## GeSSe (Pc)
r2SCAN results
remark: doubtful: it includes the strain energy of another functional's geometry
energy relative to the I212121 order: 2.322 meV/atom

## BeSiCO (Amm2)
AM05 results
remark: doubtful: it includes the strain energy of another functional's geometry
energy relative to the I212121 order: 79.80 meV/atom